DFT results

We ran r²SCAN + spin-orbit coupling on n-type conduction in ZrHf3O8 (space group P1) and found that its thermoelectric power at 300 K and a carrier density of 1e+18 cm⁻³ is -650 μV/K, its thermoelectric power at 300 K and a carrier density of 1e+19 cm⁻³ is -452 μV/K, its thermoelectric power at 300 K and a carrier density of 1e+20 cm⁻³ is -264 μV/K and its thermoelectric power at 300 K and a carrier density of 1e+21 cm⁻³ is -114 μV/K.

When zircon-type VHoO4 is calculated with r²SCAN, the wavenumber of the most intense infrared band is 797 cm⁻¹, the highest infrared intensity among the vibrational modes is 2804 km/mol, the total infrared intensity is 5555 km/mol and the largest ωLO among the polar modes is 972 cm⁻¹.